{"compound": "BaEu₄Y₄ intermetallic", "space_group": "No. 139", "method": "PET-OMat-S (machine-learned potential)", "bulk modulus [GPa]": 20}
{"compound": "CrCo₂Te₄ (chromium cobalt telluride)", "space_group": "No. 12", "system": "on the lattice of CrRh2Te4", "method": "DFT (PBEsol)", "mean distance to the nearest neighbour [Å]": 2.614, "mean distance from the Co site to its 7 nearest neighbours [Å]": 2.641}